compound & symmetry & case & method & result \\
\hline
Ga6LaY2 & P-31m, No. 162 & - & LAK & density of states within about 0.4 eV of the Fermi level 0.392 states/eV per atom \\
Pd5Ti3 & P4/mmm, No. 123 & point defect Nb_Ti (next to 9 Pd and 5 Ti), 1 of 12 replaced & r2SCAN+SOC & density of states within about 0.4 eV of the Fermi level 0.723 states/eV per atom \\
Al3CrLa2 & P6_3/mmc, No. 194 & point defect Mo_Cr, 1 of 6 replaced & PBEsol & density of states within about 0.4 eV of the Fermi level 0.717 states/eV per atom; spin polarisation near the Fermi level -14.13 %; net spin moment of the cell 12.76 μB; largest spin moment on one atom 2.975 μB \\
Nb2S8VW & Pmm2, No. 25 & - & r2SCAN+D3(BJ)-ATM & density of states within about 0.4 eV of the Fermi level 0.317 states/eV per atom; largest spin moment on one atom 1.226 μB \\
Co3CuSc4 & P4/mmm, No. 123 & - & N12 & density of states within about 0.4 eV of the Fermi level 0.645 states/eV per atom; spin polarisation near the Fermi level 0.82 %; largest spin moment on one atom 0.140 μB \\
MgY4Ag5 & P4/mmm & neutral Ag interstitial, 40-atom cell & r²SCAN & density of states within about 0.4 eV of the Fermi level 0.614 states/eV per atom \\
MgRh3B & Amm2 & neutral B interstitial, 30-atom cell & HSE06 & density of states within about 0.4 eV of the Fermi level 0.453 states/eV per atom \\
Pt5Se6Te4 & P-3m1 & - & vdW-DF2 & density of states within about 0.4 eV of the Fermi level 0.345 states/eV per atom \\